Computed values

With r2SCAN on HSE06 geometries, we obtain for the v_O–Cl_O complex in monoclinic zirconium dioxide (charge +2, spin 1/2, on the O site with 3 Zr at a mean 2.09 Å and the O site with 3 Zr at a mean 2.09 Å, about C1 symmetry, nucleus: Cl with 4 Zr at 2.43 to 3.01 Å and 4 O at 2.70 to 2.77 Å, part of the defect, 3.88 Å from the atom with the most spin) a ³⁵Cl nuclear quadrupole coupling constant e²qQ/h of 13.4 MHz and a ∫(ρ↑ − ρ↓) dV over the atom's Voronoi cell of 0.074 electrons.